Simulation summary

an adsorbed Mn6 cluster on an α-cristobalite SiO₂(101) slab with areal densities of 2.4 nm⁻² for OSi(CH3)3 and 2.4 nm⁻² for OH (most stable structure located, not reacted with the substrate) was studied in rev-vdW-DF2 (remark: the same calculation in r2SCAN+rVV10 missed its lab check; an atom lies within the surface; may include a change of the surface itself; includes the cost of raising sunken adatoms to the surface; rests on an intact structure that is metastable against reacting with the surface; its magnetic state differs between methods), where its Eb = [n E_adatom/slab − E_cluster/slab − (n − 1) E_slab]/n equals 1.33 eV and its energy to remove one atom from the cluster as an isolated adatom equals 2.25 eV.

a 4-atom Nb nanocluster on a single-layer 1T-HfS₂ nanosheet (most stable structure located, not reacted with the substrate) was studied in r2SCAN+rVV10 (remark: this method missed its lab check; rests on an intact structure that is metastable against reacting with the surface), where its Eb = [n E_adatom/slab − E_cluster/slab − (n − 1) E_slab]/n equals 0.32 eV, its energy per atom relative to the bulk metal equals 1.98 eV, its Eb/n relative to isolated gas-phase atoms (positive = bound) equals 4.78 eV and its energy required to break up into separate 2- and 2-atom clusters on the surface equals 1.33 eV.